Calculations on an I atom (bonded to C) of gaseous trifluoroiodomethane (CF3I) (in the isolated-molecule limit) with all-electron r2SCAN ΔSCF on r2SCAN+rVV10 geometries yield a core-level I 3d5/2 binding-energy shift (relative to I bonded to H in gaseous HI) of 0.03 eV.
Calculations on an I atom (bonded to 3 Cu of the surface; one of 3 alike) of reacted SbI3 (split into Sb (on Cu) and 3 × I (on Cu)) on clean Cu(111) surface (surface coverage 1.14 nm⁻²) with r2SCAN ΔSCF on r2SCAN+rVV10 geometries (remark: not checked against measurements; other products may be lower) yield a core-level I 3d5/2 binding-energy shift (relative to I bonded to Sb in gaseous SbI3, after adding the adsorbate-free surface's work function) of -1.91 eV, an initial-state part of the I 3d5/2 shift (relative to I bonded to Sb in gaseous SbI3, after adding the adsorbate-free surface's work function) of 0.43 eV and a final-state (screening) part of the I 3d5/2 shift (relative to I bonded to Sb in gaseous SbI3, after adding the adsorbate-free surface's work function) of -2.34 eV.
Calculations on an I atom (bonded to Hf of the surface) of intact adsorbed SiI4 on hydroxyl-covered monoclinic HfO₂(-111) with OH densities of 2.3 nm⁻² (terminal) and 2.3 nm⁻² (bridging) (surface coverage 0.76 nm⁻²) with PBEsol ΔSCF on r2SCAN+rVV10 geometries (remark: not checked against measurements; partly dissociated, with a bond stretched by over 18%; at best metastable, as a reacted form is lower) yield a core-level I 3d5/2 binding-energy shift (relative to I bonded to Si in gaseous SiI4) of -2.42 eV.
With all-electron r2SCAN ΔSCF on r2SCAN+rVV10 geometries, we obtain for an I atom (bonded to Ta; I-Ta 2.65 Å; one of 3 alike) of gaseous tantalum pentaiodide (TaI5) (isolated molecule) (remark: its lab check passed, but lacked some of these elements) a core-level I 3d5/2 binding-energy shift (relative to I bonded to H in gaseous HI) of -1.27 eV.